When hexagonal CsMgI3 in No. 194 is calculated with LDA, the V/N is 36.3 Å^3/atom.